{"compound": "tetragonal GeSi₃", "space_group": "P4̄m2", "system": "Cu in an interstitial position (Cuᵢ), an ordered alloy", "method": "DD-RSH-CAM", "remark": "a lower state may be missing; a less sure level; may be too deep; less sure for a partly filled d or f shell; this method missed its lab check", "transition level above valence band (+1/0) [eV]": 0.77, "transition level below conduction band (+1/0) [eV]": 0.12}
{"compound": "c-boron monoarsenide", "system": "Co in an interstitial position (Coᵢ)", "method": "G0W0@r2SCAN + r2SCAN relaxation energies", "remark": "a lower state may be missing; less sure for a partly filled d or f shell; not converged with the cell's size; not checked against measurements", "transition level above valence band (0/-1) [eV]": 1.74}